Formula & Symmetry & System & Method & Remark & Formation energy [eV] \\
\hline
MgZr3Ni8 intermetallic & Cm & neutral Zr vacancy defect (Vac_Zr) (next to 3 Mg, 12 Ni and 1 Zr), 36-atom simulation cell, with respect to the elemental phases & HSE06 hybrid DFT & doubtful: it includes the strain energy of another functional's geometry & 1.5 \\
HfSn3S3Se5 & P3m1 & neutral Se vacancy (site 3 of 5), 36-atom cell, from the pure elements & HSE06+D3(BJ) & doubtful: it includes the strain energy of another functional's geometry & 1.7 \\
lanthanum gallium selenide LaGaSe2 & Pmn21 & neutral H in an interstitial position (H_i), 32-atom simulation cell, with respect to the elemental phases & DFT (PBEsol) & - & 0.9 \\
scandium zirconium nitride ScZr4N & P-1 & neutral H in an interstitial position (H_i), 36-atom simulation cell, with respect to the elemental phases & HSE06 hybrid DFT & doubtful: it includes the strain energy of another functional's geometry & -1.1 \\
CsNiCl3-type cesium cadmium bromide & - & neutral Cd self-interstitial (Cd_i), 30-atom simulation cell, with respect to the elemental phases & PET-OMat-S+D3(BJ) (machine-learned potential) & - & 1.6 \\
PdCuGaO4 & Imma & neutral Cu-on-Pd antisite, 28-atom cell, from the pure elements & DFT-LDA & doubtful: it includes the strain energy of another functional's geometry & 0.4 \\
Rh2CuAl intermetallic & P4/mmm & neutral Cu-on-Rh antisite defect (Cu_Rh), 32-atom simulation cell, with respect to the elemental phases & r2SCAN+SOC & doubtful: it includes the strain energy of another functional's geometry & 0.5 \\
Y3IrAl3SnGe & P3 & neutral C interstitial, 27-atom cell, from the pure elements & PET-MAD-S 1.6 (machine-learned potential) & - & 0.9 \\
zirconium tin platinum selenide Zr2SnPtSe8 & P3m1 & neutral Pt-on-Zr antisite defect (Pt_Zr) (site 1 of 2), 36-atom simulation cell, with respect to the elemental phases & r2SCAN+D3(BJ)-ATM & doubtful: it includes the strain energy of another functional's geometry & 4.2 \\
CoNaK2N6O12 & Fm-3 & neutral Co-on-N antisite defect (Co_N), 44-atom simulation cell, with respect to the elemental phases & HSE06 hybrid DFT & - & 1.1 \\
WSSe & Pm & neutral S vacancy defect (Vac_S) (site 2 of 4), 24-atom simulation cell, with respect to the elemental phases & DFT-LDA & - & 3.9 \\
SrMg6Ga2 & P4/mmm & neutral Mg vacancy (site 3 of 3), 36-atom cell, from the pure elements & r2SCAN meta-GGA & - & 1.3 \\